| Formula | Symmetry | System | Functional | Remark | Result |
|---|---|---|---|---|---|
| YFBr2 | P6_3/mmc, #194 | isolated sheet, 1 layer | DFT (LDA) | - | cleaving energy 0.19 J/m2 |
| ordered PtS1.5Se0.5 | P3m1, #156 | neutral Pt monovacancy (V_Pt) (site 2 of 4), 36-atom cell | r2SCAN+D3(BJ) | - | average outward breathing displacement of the defect's nearest neighbours 0.064 Å; largest host-atom relaxation distance 0.411 Å |
| PdAuCuSn2 | P3m1 | (11-20) surface, 6.6 Å film | DFT-PBEsol | doubtful | electronic density of states near the Fermi level (within about 0.2 eV) 0.489 states/eV per atom |
| Zr3Te | P4/mmm, #123 | Se atom occupying a Te lattice site (Se_Te), 1 in 8 | DFT-PBEsol | - | electronic density of states near the Fermi level (within about 0.4 eV) 0.917 states/eV per atom |
| Ti4Ni4GeSi3 | Pm, #6 | - | LDA (VWN) | doubtful: the average over energy may be far from the value at the Fermi level itself, and can even change the other way | electronic density of states near the Fermi level (within about 0.4 eV) 0.541 states/eV per atom |
| VCdI4 | C2/m, #12 | isolated sheet, 1 layer | MACE-MPA-0+D3(BJ) (machine-learned potential) | - | cleaving energy 0.23 J/m2 |
| MnRhNiGa | F-43m, #216 | - | MACE-MPA-0 (machine-learned potential) | without LO-TO splitting | highest optical phonon frequency at Γ 205 cm-1 |
| MgHgZn2S4 | R3m, #160 | (11-20)-oriented surface, 9.8 Å film | DFT-HSE06 | - | surface energy 0.35 J/m2 |